Calculated properties

Formula, Symmetry, System, Functional, Remark, Result
cesium lithium lead chloride (CsLiPb2Cl6), P4/mmm, at 3 GPa, DFT-LDA, -, volume per atom 30.1 A^3/atom
GeSn2N4, Pm, -, DFT (PBE), -, conduction-band effective mass 0.13 m0
TiBi2FeO6, C2/m, -, LDA+U, doubtful, maximum local spin moment 4.011 μB
Sr-Al compound Sr5Al9, R-3m, -2% biaxial strain in the (0001) plane, DFT (PBE), -, out-of-plane strain normal to (0001) 0.983 %